DFT results

B$_2$NAs in P$\bar{4}$m2, tetragonal (+0.8% axial strain in the [001] direction) was studied in r²SCAN, where its mean atomic volume equals 10 Å³/atom. Within PBEsol, In$_2$Ti$_2$O$_7$ in C2/m, monoclinic (biaxial ε$_∥$ = -1%, (001) plane) is found to have a mean atomic volume of 14 Å³/atom. Al$_2$InP$_3$ in P6$_3$22, hexagonal (biaxial ε$_∥$ = -1.2%, (10$\bar{1}$0) plane) was studied in GFN1-xTB (tight binding), where its mean atomic volume equals 18 Å³/atom. Cd$_6$SeS$_3$Te$_2$ in C2, monoclinic was studied in PBEsol, where its mean atomic volume equals 28 Å³/atom.